Calculated properties

Q: What does r²SCAN give for ScZr2N3 in #12?
A: The net spin moment is 0.00 μ_B/atom.

Task: estimate the phonons alone in r2SCAN, at 300 K result for Sc5Se6 in #12.
Answer: mean free path of conduction electrons at 300 K with the r2SCAN meta-GGA 5.0 nm

Task: estimate the HSE result for ordered Cd0.2Zn0.8Se0.8S0.2 in #160.
Answer: heat of formation -0.86 eV per atom

Task: estimate the Boltzmann equation in the hybrid HSE06, with Sr's mass set to 137.3 result for Sr2ZnS3 in #62 (temperature: 300, mass of: Sr, mass: 137.3).
Answer: direction-averaged lattice thermal conductivity κ_lat at 300 K from the HSE06 phonon BTE with one element's atomic mass altered 1.60 W/(m K), lattice thermal conductivity along the most conductive direction at 300 K from the Boltzmann transport equation (HSE06, atomic mass of one element changed) 2.37 W/(m K), lowest directional κL at 300 K from the HSE06 phonon Boltzmann transport equation with one element's mass modified 1.15 W/(m K), κph along the most conductive direction divided by κph along the least conductive at 300 K (Peierls–Boltzmann equation, HSE06, one element's mass artificially changed) 2.06, average κL without isotope scattering at 300 K (HSE06 BTE, one element's mass modified) 1.62 W/(m K) and mean frequency-normalised phonon broadening at 300 K from HSE06 Boltzmann transport with one element's atomic mass artificially changed 2.46 %

Q: What does r2SCANh give for LuInO3 in #73?
A: The calculated lowest direct bandgap is 3.48 eV, the calculated E_gap with SO coupling is 3.40 eV, the volumetric mass density is 8.33 g/cc and the energy relative to competing phases is 28 meV/atom.
In experiments on LuInO3 (P63cm), the density is 8.3 g/cm³.

Task: estimate the r2SCAN+rVV10, for the best-conducting or the mean polarisation result for Sn4Se4Br in P-3m1 (remark: above a zero of ε1 at 0.83 eV that is too damped to count).
Answer: Epl of the lowest plasmon mode (best-conducting or average polarization) 15.83 eV

Task: estimate the phonons alone in r2SCAN, at 300 K result for Y2NiIn8 in #123.
Answer: r2SCAN electron mean free path at 300 K, including any spin-orbit correction 9.8 nm and resistivity due to electron-phonon scattering at 300 K 17.57 μΩ-cm

Q: What does r²SCAN give for CrCoGe in #194?
A: The TDDFT absorption depth at 30.4 nm is 27.7 nm, the TDDFT absorption depth at 58.4 nm is 10.2 nm, the R(30.4 nm) from TDDFT is 0.25 % and the R(58.4 nm) from TDDFT is 16.5 %.

Q: What does HSE give for delafossite CuRhO2 in #166 (temperature: 300)?
A: The phonon thermal conductivity along c at 300 K from Boltzmann transport calculations with the HSE06 hybrid functional is 99.69 W/(m K).

Q: What does r²SCAN give for the (001) surface of In5Se5Br in #31?
A: The surface energy σ is 0.26 J/m².

Task: estimate the r2SCAN+rVV10 result for CaSc2Te4 in #12.
Answer: heat of formation -1.57 eV per atom

Task: estimate the r²SCAN result for Rh3Cu in R-3m.
Answer: heat of formation 0.03 eV per atom

Task: estimate the Boltzmann equation in r2SCAN result for MnIrO4 in I41md (remark: without scattering by spins).
Answer: r2SCAN Boltzmann-transport lattice thermal conductivity anisotropy (highest/lowest direction) at 300 K 1.22, smallest principal value of the lattice thermal conductivity tensor at 300 K from the Boltzmann transport equation with r²SCAN 43.79 W/(m K) and Tr(κL)/3 at 300 K from DFT (r2SCAN) and the Boltzmann transport equation 47.00 W/(m K)

Q: What does r2SCAN+rVV10 give for Y6In2O in #225?
A: The B0 is 66 GPa.

Task: estimate the r2SCAN+rVV10 result for CsYTe4 in #125.
Answer: κph,a (300 K, r2SCAN BTE) 1.45 W/(m K), lattice thermal conductivity along the b axis at 300 K (BTE, r2SCAN) 1.45 W/(m K), κL,c(300 K) from DFT (r2SCAN) + phonon BTE 0.62 W/(m K), thermal-conductivity-weighted median phonon mean free path at 300 K from r2SCAN BTE calculations 22.4 nm, isotope-pure κph at T = 300 K, averaged over directions (BTE, r2SCAN) 1.18 W/(m K) and four-phonon (4ph) share of scattering among the phonons responsible for heat transport at 300 K from the Peierls–Boltzmann equation in r2SCAN 7.1 %

Q: What does r²SCAN give for the (101) surface of SrPdPb in #62?
A: The surface energy σ is 0.59 J/m².

Q: What does Meep, on r2SCAN+rVV10 give for ordered Mg0.5Zn0.5SnAs2 in #82 (gap: own, wavelength: 365, period: 100, width: 30, height: 150)?
A: The wire-grid PER at 365 nm is 26.9 dB and the transmission of the wire grid at 365 nm is 66 %.

Q: What does r2SCAN's bands fitted to HSE06's (with spin-orbit coupling) give for K2WO4 in #12?
A: The E_CBM − E_VBM of the bands used (HSE06+SOC) is 6.20 eV.

Task: estimate the Boltzmann equation in the hybrid HSE06, with S's mass set to 126 result for Ho5CuS4 in #87 (temperature: 300, mass of: S, mass: 126.0).
Answer: mean frequency-normalised phonon broadening at 300 K from HSE06 Boltzmann transport with one element's atomic mass artificially changed 0.48 %, relative coherence contribution to the lattice thermal conductivity at 300 K (BTE, HSE06, mass of one element modified) 1.11 %, 4ph share of the total scattering rate of heat-carrying phonons at 300 K (HSE06 phonon BTE, mass substitution on one element) 9.9 % and κL-weighted median phonon MFP at 300 K (HSE06 BTE, one element's atomic mass modified) 45.7 nm

Q: What does r²SCAN give for Ti5Co6In in #65?
A: The elastic shear modulus is 95 GPa and the Young's modulus (Y) is 238 GPa.

Q: What does r²SCAN give for Pr2Cu5Al5 in #47?
A: The L* value is 78, the redness (a*) is 0.00, the b* value is -2, the lowest of the three principal plasma energies is 4.42 eV, the principal plasma energy ratio ħω_p,mid/ħω_p,max is 0.98 and the flat-surface solar absorptance is 43 %.

Task: estimate the r²SCAN result for W2Si in I4/mcm.
Answer: elastic shear modulus 147 GPa and Young's modulus (Y) 378 GPa

Task: estimate the r²SCAN result for Hf3Ga3C in Fd-3m.
Answer: elastic shear modulus 72 GPa and Young's modulus (Y) 185 GPa

Q: What does rev-vdW-DF2 give for ordered Zr0.5Ti0.5Te2 in #10?
A: The atomic volume is 28.2 Å³ per atom.